DFT results

Task: estimate the SevenNet-l3i5+D3(BJ) (machine-learned potential) result for cubic C4H12Br4FeP (space group F-43m, No. 216).
Answer: formation energy from the elements -0.41 eV/atom